Compound; Case; Method; Remark; Result
the reaction H2* → 2 H* on Mo(110) precovered with 7.1 CO per nm²; 1.12 nm² cell; r²SCAN+rVV10//rev-vdW-DF2; not checked against measurements; reaction energy at infinite separation of the adsorbed species -0.97 eV
*CH2CO → *CHCO + *H over W(110); -; harmonic transition-state theory on r²SCAN+rVV10//rev-vdW-DF2; the same calculation in rev-vdW-DF2 missed its lab check on barriers; "log10 of the forward rate constant in s⁻¹ at 200 °C 9.3; log10 of the forward rate constant in s⁻¹ at 300 °C 10.0; log10 of the forward rate constant in s⁻¹ at 400 °C 10.5; log10 of the reverse reaction rate per site in s⁻¹ at unit coverages and 300 °C 1.1; reactive sticking coefficient at 300 °C (log10) 0.0"
threefold-coordinated Si atom bonded to two Ge and one Si close to the interface between a HfO2/SiO2 bilayer and Si0.75Ge0.25(001) epitaxially strained to Si; 0.6 Å into the Si0.75Ge0.25 from interface 4, the lower (001) face of Si0.75Ge0.25 against SiO2, total charge 0, reaction: Si• + NH3 → Si-NH2 + H; LC-ωPBE; "one path at one site in one model; the bonds that change differ from those named; the released atom ends up bonded, not free; not checked against measurements"; "initial-state energy relative to the isolated neutral dangling bond and gas-phase NH3 0.30 eV; transition-state energy relative to the isolated neutral dangling bond and gas-phase NH3 1.76 eV; final-state energy relative to the isolated neutral dangling bond and gas-phase NH3 1.11 eV"
amorphous In-Ga-Zn oxide (In:Ga:Zn = 2:1:2); "O atom (bonded to 2 In and 1 Zn; 3.11 Å from the defect) at an O vacancy (charge 0; the missing O was bonded to 1 In, 1 Ga and 1 Zn; nearest metals Zn at 1.7 Å, In at 1.8 Å, Ga at 2.4 Å, Zn at 2.9 Å and In at 3.2 Å)"; HSE06 on r²SCAN geometries; "such values missed their lab check; a learned potential made the glass"; ¹⁷O NMR quadrupolar coupling parameter C_Q 4.01 MHz
HfF4(100) surface; reaction Hf(hfac)3* + F* + Hhfac(g) → Hf(hfac)4* + HF(g) at a top Hf atom (originally bonded to 6 F), 1.52 nm² cell; r²SCAN+rVV10; "not checked against measurements; a state may be metastable; crowded by its periodic images"; reaction energy of the ligand's uptake 1.76 eV
Si; O-N pair (O_i–N_i), charge -1, Cs symmetry; HSE06 at r²SCAN's lattice; -; "average O–Si bond length (2 bonds of the defect O, 64-site supercell, single k-point) 1.642 Å; average N–Si bond length (3 bonds of the defect N, 64-site supercell, single k-point) 1.736 Å"
SiMe3(NMe2) adsorbed on bare anatase TiO2(101); coverage 0.86 per nm², intact; RPA+rSE@PBEsol//r²SCAN+rVV10; not checked against measurements; electronic adsorption energy ΔE_ads, exothermic negative -1.50 eV
bare NiO(100) surface; reaction Ni* + 2 HCOOH(g) → Ni vacancy holding 2 H + Ni(HCOO)2(g) at a top Ni atom (originally bonded to 5 O), 1.38 nm² cell; ωB97M-V//r²SCAN+rVV10; "r2SCAN+rVV10 missed its lab check on which materials etch; another spin state is close in energy"; energy of the overall reaction per atom removed 1.16 eV